DFT results

ωB97M-V//ωB97X-D3(BJ) run on gas-phase dissociation Y(MeCp)⁺ → Y⁺ + MeCp (remark: not checked against measurements; a ground state's spin is unsure; spin-contaminated) finished: dissociation energy at 0 K = 4.66 eV
LAK on r2SCAN geometries run on amorphous In-Ga-Zn oxide (In:Ga:Zn = 2:1:1), O atom (bonded to 3 In; 3.16 Å from the defect) at an O vacancy holding one H (charge -1; as H on metal; the missing O was bonded to 2 In and 1 Ga; nearest metals In at 1.9 Å, Ga at 2.1 Å, In at 2.3 Å, Zn at 2.7 Å and Zn at 3.2 Å) (remark: such values missed their lab check; a learned potential made the glass; it may ionize in a larger cell; metals trap two of the electrons, and in HSE06 such forms are almost never as stable as charge +1) finished: quadrupole coupling C_Q of ¹⁷O = 5.03 MHz